First-principles data

* SnInPSe (P3m1, #156): rev-vdW-DF2 second-order elastic constant C44 18.32 GPa, Poisson's ratio (Voigt–Reuss–Hill average) 0.241